Computed values

Crystal & Space group & Case & Theory & Remark & Result \\
\hline
silicon & - & substitutional Au impurity (Au_Si), lowest-energy structure taken separately for each charge & DFT-r2SCAN & the spin is unsure & charge-state +1 relaxation volume, Fermi level pinned to the valence band edge 2.5 Å³; relaxation volume for q = +1, EF at the CBM -0.3 Å³; (dE_f/dε_∥)_min over orientations, (001) biaxial strain, tension positive, q = +1, EF = E_VBM -98 meV/%; (dE_f/dε_∥)_max over orientations, (001) biaxial strain, tension positive, q = +1, EF = E_VBM 138 meV/%; strain derivative of the defect formation energy for uniaxial stress along [110] (tensile strain positive), charge state +1, EF at the VBM, minimum over defect orientations -46 meV/%; upper limit over orientations of the formation energy vs. tensile strain slope, uniaxial stress along [110], charge +1, Fermi energy at the valence band edge 65 meV/% \\
α-alumina & R-3c & Ga-for-Al substitution (Ga_Al), lowest-energy structure taken separately for each charge & DFT-HSE06 & not checked against measurements & charge-state +1 relaxation volume, Fermi level pinned to the valence band edge 4.5 Å³; relaxation volume for q = +1, EF at the CBM 12.7 Å³ \\
gallium arsenide & - & interstitial O atom (O_i), lowest-energy structure taken separately for each charge & DFT-HSE06 & - & charge-state -2 relaxation volume, Fermi level pinned to the valence band edge 7.8 Å³; relaxation volume for q = -2, EF at the CBM -30.0 Å³; strain derivative of the defect formation energy, dE_f/dε, for biaxial tension in the (001) plane, q = -2, EF at the VBM -40 meV/%; dE_f/dε (uniaxial stress ∥ [110], tensile ε > 0, q = -2, EF = E_VBM) -20 meV/% \\
W & Im-3m & Si on W's site & DFT-PBEsol & this method missed its lab check & relaxation volume -3.1 Å³; slope of the defect formation energy versus biaxial strain in the (110) plane (tensile positive) 74 meV/%; strain derivative of the defect formation energy under uniaxial tension along [100] 28 meV/% \\
MnP-type NiSi & Pnma & Rh on Ni's site & RPBE & not checked against measurements & relaxation volume 4.7 Å³; slope of the defect formation energy versus biaxial strain in the (001) plane (tensile positive) -20 meV/%; strain derivative of the defect formation energy under uniaxial tension along [100] -24 meV/% \\
β-silicon nitride & - & P-P pair (P_Si–P_Si), lowest-energy structure taken separately for each charge & DFT-r2SCAN & not checked against measurements & relaxation volume ΔV_rel of the 0 charge state -1.3 Å³; strain derivative of the formation energy in charge state 0 under tensile biaxial strain in the (001) plane -92 meV/%; strain derivative of the defect formation energy for uniaxial stress along [100] (tensile strain positive), charge state 0, minimum over defect orientations -56 meV/%; strain sensitivity of the defect formation energy under [100] uniaxial tensile stress, signed maximum over orientations (q = 0) 16 meV/% \\
platinum & - & substitutional Ti impurity (Ti_Pt) & RPBE & the same calculation in PBEsol missed its lab check & relaxation volume -0.8 Å³; slope of the defect formation energy versus biaxial strain in the (111) plane (tensile positive) 9 meV/%; strain derivative of the defect formation energy under uniaxial tension along [100] 2 meV/% \\
monoclinic HfO2 & P21/c & C on O's site next to interstitial Li, in its lowest form at each charge & DFT-r2SCAN & not checked against measurements & charge-state -1 relaxation volume, Fermi level pinned to the valence band edge 10.7 Å³; relaxation volume for q = -1, EF at the CBM 9.8 Å³; strain derivative of the defect formation energy, dE_f/dε, for biaxial tension in the (001) plane, q = -1, EF at the VBM -155 meV/%; dE_f/dε (uniaxial stress ∥ [100], tensile ε > 0, q = -1, EF = E_VBM) -140 meV/% \\
monoclinic gallium oxide & - & Mg-N pair (Mg_Ga–N_O), lowest-energy structure taken separately for each charge & DD-r²SCAN & not checked against measurements & charge-state +3 relaxation volume, Fermi level pinned to the valence band edge 11.5 Å³; relaxation volume for q = +3, EF at the CBM 33.0 Å³ \\
aluminum nitride & - & Ga-vacancy pair (Ga_Al–V_N), lowest-energy structure taken separately for each charge & DFT-HSE06 & not checked against measurements & relaxation volume ΔV_rel of the 0 charge state 1.0 Å³; strain derivative of the formation energy in charge state 0 under tensile biaxial strain in the (001) plane -5 meV/%; strain derivative of the defect formation energy for uniaxial stress along [100] (tensile strain positive), charge state 0, minimum over defect orientations -35 meV/%; strain sensitivity of the defect formation energy under [100] uniaxial tensile stress, signed maximum over orientations (q = 0) 25 meV/% \\
fluorite-type nickel disilicide & - & B-for-Si substitution (B_Si) & DFT-r2SCAN & not checked against measurements & relaxation volume -8.3 Å³; slope of the defect formation energy versus biaxial strain in the (001) plane (tensile positive) 51 meV/%; strain derivative of the defect formation energy under uniaxial tension along [100] 15 meV/% \\
3C-silicon carbide & - & B-P pair (B_Si–P_Si), lowest-energy structure taken separately for each charge & DD-r²SCAN & not checked against measurements & relaxation volume ΔV_rel of the 0 charge state -8.9 Å³; lower bound over defect orientations of the formation energy change per unit tensile biaxial strain in the (001) plane, defect charge 0 173 meV/%; biaxial strain coefficient of the defect formation energy ((001) plane, tensile positive), highest value over all orientations, charge state 0 178 meV/%; strain derivative of the defect formation energy for uniaxial stress along [110] (tensile strain positive), charge state 0, minimum over defect orientations 89 meV/%; strain sensitivity of the defect formation energy under [110] uniaxial tensile stress, signed maximum over orientations (q = 0) 95 meV/% \\